compound	space group	system	method	calculated band gap [eV]
tetragonal Mn2IrRh2PtAl2	P-4m2, tetragonal	P-4m2 order with 67% unlike pairs	HSE	0.00
tetragonal FeRuPt4Ni4	P4mm, tetragonal	-	HSE	0.00